DFT results

Within RPBE ΔSCF on r²SCAN+rVV10 geometries, a surface Pt atom (bonded to O and 9 Pt, and to Ru of the adsorbate; 1.1 Å below the adsorbate-free surface's top heavy atom) beside the adsorbed product of the step Ru(dmbd)(CO)3 → C9H9O3Ru* + H* (Ru(dmbd)(CO)3 dissociates at a C-H bond of one of the diene's methyls; dmbd = 2,3-dimethylbutadiene) on Pt(111)-(2×2) with 0.25 ML of O in fcc sites (at a coverage of 0.94/nm²) (remark: its lab check passed, but had no case like this; the program warned about the relaxation's electronic state; the product may have lower forms) is found to have a BE(Pt 4f7/2) relative to the Fermi edge with single-line experimental calibration of 71.39 eV and a ΔBE(Pt 4f7/2) vs. the substrate peak of 0.33 eV.